DFT results

| crystal | symmetry | system | functional | remark | result |
|---|---|---|---|---|---|
| NiBi3 | Pnma | (010) surface, 4.1 Å film | r2SCAN | - | electronic density of states near the Fermi level (within about 0.2 eV) 0.479 states/eV per atom |
| Co5Se8 | F-43m | (001) surface, 4.8 Å film | PBEsol+DMFT | - | maximum long-time d-shell magnetic moment in the paramagnetic phase 0.380 μB; largest equal-time local magnetic moment of any d shell 1.509 μB; QP mass enhancement 1.451 |
| monoclinic Sc3Zn7Ga2 | #12 | - | r2SCAN | - | lattice parameter along the a axis 9.066 Å; lattice parameter b 5.236 Å; c-axis lattice parameter 8.817 Å |
| tetragonal MgHgS2 | #122 | neutral Mg-site vacancy (V_Mg), 40-site supercell | PBEsol+D3(BJ) | doubtful: the moment doesn't fit the electron count, so bands are partly filled on this k-mesh | cell spin magnetic moment 1.239 μB; largest local spin magnetic moment μ_spin 0.107 μB |
| CoPt3 | - | slab model of the (111) surface, roughly 11 Å in thickness, outermost Co sites occupied by Ti | PBEsol+SOC | - | magnetization M 0.40 μB/atom |
| hexagonal LaCuO2 | #194 | Ni-for-Cu substitution (Ni_Cu), 1 of 8 replaced | PBEsol | - | substitution energy 0.72 eV |
| cubic Fe7Rh | #229 | neutral Fe-site vacancy (V_Fe) (next to 8 Fe), 32-site supercell | PBEsol | - | electronic density of states near the Fermi level (within about 0.4 eV) 0.939 states/eV per atom; spin polarization ratio near the Fermi energy 10.39 %; cell spin magnetic moment 69.42 μB; largest local spin magnetic moment μ_spin 2.644 μB |
| Hf4Co7Ge6 | Im-3m | - | HISS | - | electronic density of states near the Fermi level (within about 0.4 eV) 0.442 states/eV per atom |
| trigonal CdZn2S2Te | #156 | - | HSE06 | - | theoretical VBM–CBM gap 1.17 eV |
| orthorhombic Mg2OS | #59 | As-for-S substitution (As_S), 1 of 8 replaced | r2SCAN | - | substitution energy 3.45 eV |
| PtSSe | - | two-dimensional structure | HSE06 | doubtful | CBM depth below vacuum 4.64 eV |
| tetragonal NaZnAsO4 (sodium zinc arsenate) | #82 | - | SevenNet-l3i5 (machine-learned potential) | - | formation energy from the elements -1.51 eV/atom |